Q: What does r2SCAN + SOC give for monoclinic La2CdB10O19 (space group C2)?
A: The valence-band spin splitting Δ_v is 0.00 meV, the conduction-electron spin splitting is 5 meV and the spin-splitting coefficient α_CB is 0.07 eV Å.

Task: estimate the r2SCAN + SOC result for monoclinic Hg3ZrS2Cl6 (space group P21/c).
Answer: valence-band spin splitting Δ_v 0.00 meV, k-linear spin-splitting coefficient of the valence band 0.00 eV Å, conduction-electron spin splitting 0.00 meV and spin-splitting coefficient α_CB 0.00 eV Å

Q: What does r2SCAN + SOC give for tetragonal BeCdGe2P4 (space group I-4)?
A: The valence-band spin splitting Δ_v is 0.00 meV and the conduction-electron spin splitting is 0.00 meV.

Task: estimate the r2SCAN + SOC result for monoclinic Cu10Te4S13 (space group Cm).
Answer: valence-band spin splitting Δ_v 0.00 meV, k-linear spin-splitting coefficient of the valence band 0.07 eV Å, conduction-electron spin splitting 5 meV and spin-splitting coefficient α_CB 0.09 eV Å